According to HSE06, interstitial H in amorphous In-Ga-Zn-O with an In:Ga:Zn atomic ratio of 3:1:2 (mean across sites) (remark: a learned potential made the glass; probably too shallow; leaves out levels buried in the valence band, so may be too shallow) has an occupied KS level of H measured from the conduction-band minimum, q = -1 of -1.82 eV.

At the HSE06 level, interstitial H in loosely packed, low-density amorphous InGaZnO$_{4}$ (5.24 g/cm³) (4-site average, 2 In around the site) (remark: a learned potential made the glass; probably too shallow; leaves out levels buried in the valence band) shows an occupied KS level of H measured from the conduction-band minimum, q = -1 of -1.92 eV.